{"compound": "formation of Si(ONH2)(SiH3)3 and SiH4 from NH2OH and Si(SiH3)4 in aqueous solution", "system": "solutes in molecular (undissociated) form, 1 M in pure water, implicit solvation only", "method": "ωB97M-V/SMD//B3LYP-D4", "remark": "checked against only a few measurements", "G(products) − G(reactants) at 25 °C [kJ/mol]": -43.6, "electronic energy difference ΔEel (products minus reactants) [kJ/mol]": -34.3}